Simulation summary

[a collision-limit estimate on ωB97M-V//PBE0-D3(BJ)] gas-phase reaction In(OMe) → In + OMe (remark: not checked against measurements; spin-orbit coupling is treated only roughly): upper limit of log10 k∞ (k∞ in s⁻¹) at 200 °C = -20.5, upper limit of log10 k∞ (k∞ in s⁻¹) at 300 °C = -14.2, upper limit of log10 k∞ (k∞ in s⁻¹) at 400 °C = -9.8
[rev-vdW-DF2] clean alpha-Al2O3 (0001), ordered monolayer of the thiol C6HF5S (R-SH → RS* + H*, R = pentafluorophenyl, H* on a surface anion) (remark: this kind of calculation missed its lab check; at one density or more, a surface atom has sunk, which raises the work function, and another form may be as low): surface coverage that minimizes the energy per molecule (out of 2.04, 2.56 and 3.41) = 2.04 molecules/nm²
[RPBE on r2SCAN geometries] moly disilicide [I4/mmm], Ga substituting for Si at the (110) stacking fault, 1/4[1-11] translation across the fault plane (remark: not checked against measurements): segregation energy at the site closest to the fault plane (negative = bound) = -0.089 eV
[r2SCAN+rVV10//rev-vdW-DF2] Rh adatom on N-precovered Rh(111) (6.0 N/nm²), in-plane cell area 1.01 nm² (remark: the same calculation in rev-vdW-DF2 missed its lab check on clean surfaces; the layer has a lower arrangement that the search missed; the slab's lower magnetic state isn't used): formation energy relative to the Rh bulk phase = 1.14 eV, adsorption energy penalty vs. the clean surface (positive = weaker binding) = -0.48 eV
[LDA] polar orthorhombic (Pca21) Hf0.5Zr0.5O2 with Ti on 6.25% of the cation sites, (111) film, εxx = εyy = -2%, single SQS cell (Hf15Zr15Ti2O64) (remark: not checked against measurements): a-axis lattice parameter = 5.139 Å, lattice parameter b = 4.941 Å, c = 4.965 Å
[r²SCAN] amorphous-phase InGaZnO4, O atom (bonded to 2 In and 1 Ga; 3.44 Å from the defect) at interstitial H (charge +1; as a hydroxyl; nearest metals Zn at 2.2 Å, Ga at 2.4 Å, In at 2.7 Å, Ga at 2.8 Å and In at 2.9 Å) (remark: not checked against measurements; a learned potential made the glass; without the cell's charged background, about 0.2 eV higher per unit of positive charge; with the core hole its sign may differ): initial-state chemical shift of the O 1s binding energy from its mean in the defect-free film = -0.80 eV, initial-state O 1s core-level shift (CLS) from the same atom's binding energy in the pristine structure = -0.01 eV
[r2SCAN+rVV10] hexagonal wurtzite Al0.75Y0.25N(0001) slab between the N-terminated (111) surfaces of two NbN electrodes shorted together, NbN in the rock-salt structure constrained to the film's in-plane cell, ordered alloy 8 cationic layers thick with minority cations along zigzag chains, one domain, sharp interfaces, polarization directed away from the electrode next to the first layer (remark: not checked against measurements; the electrode is strained by up to 7.4%; an electrode reconstructed): N(EF) in cation plane 1 = 0.0037 per eV per cation, N(EF) in cation plane 2 = 0.00011 per eV per cation, N(EF) in cation plane 3 = 3.1e-05 per eV per cation, N(EF) in cation plane 4 = 2.6e-06 per eV per cation, N(EF) in cation plane 5 = 7.6e-06 per eV per cation, N(EF) in cation plane 6 = 4.3e-05 per eV per cation
[harmonic transition-state theory on rev-vdW-DF2] reaction Rh(CH3CH(CH2)CH3)F2* → Rh(CH3CH(CH2)CH3)F* + F* on Al/Rh-terminated RhAl(110) (remark: this method missed its lab check on barriers; further bonds break past the saddle): log10(k1/s⁻¹), forward step, T = 200 °C = 7.5, log10(k1/s⁻¹), forward step, T = 300 °C = 8.5, log10(k1/s⁻¹), forward step, T = 400 °C = 9.2, log10 of the reverse reaction rate per site in s⁻¹ at unit coverages and 300 °C = 5.5
[scalar-relativistic PBE0] free pair of neutral silicon and osmium atoms, lowest state found, head-on (180° c.m. scattering), c.m. energies (remark: not checked against measurements; lacks spin-orbit coupling, which matters here): r_min at 1 eV = 1.656 Å, r_min at 3 eV = 1.601 Å, r_min at 10 eV = 1.470 Å, r_min at 30 eV = 1.282 Å, r_min at 100 eV = 1.030 Å
[HSE06 on r2SCAN geometries] amorphous In-Ga-Zn oxide (In:Ga:Zn = 3:1:2), In atom (bonded to 5 O at 2.01 to 2.26 Å), defect-free, quenched sample 4 (remark: such values missed their lab check, which had only other elements; a learned potential made the glass): ¹¹⁵In nuclear quadrupole coupling constant (C_Q) = -409 MHz
[r²SCAN] amorphous 1:3:6 indium-gallium-zinc oxide, Ga atom (neighbours O at 1.85, 1.86, 1.87 and 1.91 Å; nearest metal Zn at 2.83 Å; 4.55 Å from the defect) at an O vacancy (charge +1; the missing O was bonded to 1 In, 1 Ga and 2 Zn; nearest metals Zn at 1.8 Å, Zn at 1.9 Å, Ga at 2.3 Å, In at 2.5 Å and Zn at 2.8 Å) (remark: a learned potential made the glass; this form is never the stable one in HSE06): atomic s spin population ρs in the PAW sphere = 0.002 electrons, p-orbital spin population in the atom's PAW sphere = 0.002 electrons, net spin of d character in the atom's projector augmented-wave sphere = 0.000 electrons
[r2SCAN on r2SCAN+rVV10 geometries] (0001) face of beta-Si3N4 bearing 6.0 NH2 and 6.0 NH species per square nanometre, surface N atom (bonded to 2 Si, and to Hf of the adsorbate; 1.5 Å below the adsorbate-free surface's top heavy atom) beside the adsorbed product of the step N-H* + N-Hf(NH2)3* → (N)2Hf(NH2)2* + NH3 (earlier: HfCl4 binds at N-H and loses Cl as HCl, then NH3 replaces the grafted group's Cl with NH2, releasing HCl (three times)), surface coverage 0.67 nm⁻² (remark: the product may have lower forms): ground-state Bader charge of N = -2.16 e, N Bader charge (core-hole state, incl. hole charge) = -1.64 e